Calculated properties

Within PET-OMat-S (machine-learned potential), Rh<sub>5</sub>Os<sub>4</sub> (space group I4/mmm, #139) is found to have a ΔH<sub>f</sub> of 0.0 eV atom⁻¹.